Calculated properties

formula & system & functional & remark & result \\
\hline
In-Ga-O in the amorphous phase (In:Ga at. ratio 1:2) & O atom (bonded to 1 In and 2 Ga; 3.36 Å from the defect) at interstitial H (charge -1; as a hydroxyl; nearest metals Ga at 2.4 Å, Ga at 2.5 Å, Ga at 2.8 Å, In at 2.9 Å and In at 3.2 Å) & HSE06 on r²SCAN geometries & such values missed their lab check; a learned potential made the glass; metals trap two of the electrons, and in HSE06 such forms are almost never as stable as charge +1; includes a lasting rearrangement of the glass & ¹⁷O QCC (C_Q) 5.02 MHz \\
amorphous In-Ga-Zn oxide (In:Ga:Zn = 2:3:1) & O atom (bonded to 2 Ga and 2 Zn; to 1 Ga and 2 Zn without the defect; 1.78 Å from the defect) at an O vacancy (charge +2; the missing O was bonded to 1 In, 2 Ga and 1 Zn; nearest metals In at 2.0 Å, Ga at 2.0 Å, Zn at 2.2 Å, Ga at 2.4 Å and Ga at 3.4 Å) & DFT (r2SCAN) & such values missed their lab check; a learned potential made the glass; includes a lasting rearrangement of the glass & ¹⁷O QCC (C_Q) -3.01 MHz; quadrupolar asymmetry 0.73 \\
In-Ga-O in the amorphous phase (In:Ga at. ratio 2:1) & O atom (neighbours In at 2.09 Å (which has 5 O), In at 2.12 Å (5 O), Ga at 2.16 Å (5 O), In at 2.21 Å (5 O); 2.86 Å from the defect) at interstitial H (charge -1; as H on metal; nearest metals In at 2.0 Å, In at 2.0 Å, Ga at 3.0 Å, Ga at 3.2 Å and In at 3.5 Å) & LAK on r²SCAN geometries & such values missed their lab check; a learned potential made the glass; usually not the lowest form at this charge; includes a lasting rearrangement of the glass & ¹⁷O QCC (C_Q) 1.81 MHz; quadrupolar asymmetry 0.22 \\
Ga-Zn-O in the amorphous phase (Ga:Zn at. ratio 2:1) & O atom (bonded to 2 Ga and 1 Zn; 3.63 Å from the defect) at an O vacancy holding one H (charge +1; as H on metal; the missing O was bonded to 3 Ga; nearest metals Ga at 1.7 Å, Ga at 2.1 Å, Ga at 3.0 Å, Ga at 3.0 Å and Zn at 3.1 Å) & HSE06 on r²SCAN geometries & such values missed their lab check; a learned potential made the glass & ¹⁷O QCC (C_Q) 5.30 MHz \\
In-Ga-O in the amorphous phase (In:Ga at. ratio 1:5) & O atom (bonded to 3 Ga at 1.88 to 1.94 Å), defect-free, quenched sample 7 & LAK on r²SCAN geometries & such values missed their lab check; a learned potential made the glass & ¹⁷O QCC (C_Q) 4.59 MHz \\
amorphous In-Ga-Zn-O (In:Ga:Zn = 2:1:3) & O atom (bonded to 2 Ga and 1 Zn; 3.74 Å from the defect) at an O vacancy (charge +2; the missing O was bonded to 2 In and 2 Zn; nearest metals In at 2.4 Å, In at 2.4 Å, Zn at 2.6 Å, Zn at 3.4 Å and Zn at 3.5 Å) & HSE06 on r²SCAN geometries & such values missed their lab check; a learned potential made the glass & ¹⁷O QCC (C_Q) -4.34 MHz \\
amorphous Ga-Zn oxide (Ga:Zn = 5:1) & O atom (bonded to 3 Ga; 3.19 Å from the defect) at an O vacancy holding one H (charge -1; as H on metal; the missing O was bonded to 3 Ga; nearest metals Ga at 1.6 Å, Ga at 1.7 Å, Ga at 2.2 Å, Ga at 3.2 Å and Ga at 3.3 Å) & DFT (r2SCAN) & such values missed their lab check; a learned potential made the glass; metals trap two of the electrons & ¹⁷O QCC (C_Q) 5.58 MHz; quadrupolar asymmetry 0.13 \\
amorphous In-Ga-Zn oxide (In:Ga:Zn = 1:3:6) & O atom (bonded to 1 Ga and 2 Zn at 1.82 to 1.94 Å), defect-free, quenched sample 7 & r²SCAN with semicore states & such values missed their lab check; a learned potential made the glass; the sign means little, as η is near 1 & ¹⁷O QCC (C_Q) -3.06 MHz \\
Ga-Zn-O in the amorphous phase (Ga:Zn at. ratio 1:1) & O atom (bonded to 2 Ga and 1 Zn at 1.84 to 1.97 Å), defect-free, quenched sample 6 & LAK on r²SCAN geometries & such values missed their lab check; a learned potential made the glass; the sign means little, as η is near 1 & ¹⁷O QCC (C_Q) 3.59 MHz \\
amorphous In-Ga-Zn-O (In:Ga:Zn = 1:4:1) & O atom (bonded to 1 In and 2 Ga; 1.92 Å from the defect) at an O vacancy with one H 2.5 Å away (charge +1; as H on metal; the missing O was bonded to 3 Ga; the metals nearest to the vacant site are Ga at 1.8 Å, Ga at 2.2 Å, Ga at 2.3 Å, Zn at 2.8 Å and Ga at 3.1 Å) & LAK on r²SCAN geometries & such values missed their lab check; a learned potential made the glass & ¹⁷O QCC (C_Q) 5.43 MHz \\
amorphous In-Ga-Zn oxide (In:Ga:Zn = 3:2:1) & O atom (bonded to 2 In and 2 Zn; 2.62 Å from the defect) at an O vacancy holding one H (charge -1; as H on metal; the missing O was bonded to 1 In, 2 Ga and 1 Zn; nearest metals Ga at 1.8 Å, In at 1.9 Å, Ga at 2.3 Å, Zn at 2.3 Å and Ga at 3.5 Å) & DFT (r2SCAN) & such values missed their lab check; a learned potential made the glass; metals trap two of the electrons, and in HSE06 such forms are almost never as stable as charge +1 & ¹⁷O QCC (C_Q) 2.79 MHz; quadrupolar asymmetry 0.71 \\
low-density a-InGaZnO4 model with ρ = 5.24 g·cm⁻³ & O atom (neighbours Ga at 1.80 Å (which has 4 O), Zn at 1.96 Å (2 O), In at 2.07 Å (6 O); 2.76 Å from the defect) at an O vacancy with one H 2.4 Å away (charge -1; as H on metal; the missing O was bonded to 1 Ga and 2 Zn; the metals nearest to the vacant site are Zn at 1.5 Å, Ga at 1.6 Å, Zn at 1.6 Å, Zn at 3.5 Å and Ga at 3.6 Å) & HSE06 on r²SCAN geometries & such values missed their lab check; a learned potential made the glass; metals trap two of the electrons, and in HSE06 such forms are almost never as stable as charge +1 & ¹⁷O QCC (C_Q) 5.23 MHz; quadrupolar asymmetry 0.60 \\
amorphous In-Ga-Zn oxide (In:Ga:Zn = 3:1:1) & O atom (bonded to 2 In, 1 Ga and 1 Zn at 1.97 to 2.21 Å), defect-free, quenched sample 8 & LAK on r²SCAN geometries & such values missed their lab check; a learned potential made the glass & ¹⁷O QCC (C_Q) -2.17 MHz \\
In-Ga-O in the amorphous phase (In:Ga at. ratio 1:1) & O atom (bonded to 1 In and 3 Ga; to 1 In and 2 Ga without the defect; 2.61 Å from the defect) at interstitial H (charge -1; as H on metal; nearest metals Ga at 1.7 Å, Ga at 2.0 Å, In at 3.1 Å, In at 3.1 Å and In at 3.3 Å) & DFT (r2SCAN) & such values missed their lab check; a learned potential made the glass; usually not the lowest form at this charge & ¹⁷O QCC (C_Q) 3.96 MHz; quadrupolar asymmetry 0.44 \\